vdW-DF-cx run on Sr₂PbMgNb₂O₉ [P3̄m1, trigonal] finished: calculated band gap = 2.81 eV
r²SCAN run on double perovskite Cs₂NaLaCl₆ finished: volume = 33.2 Å³/atom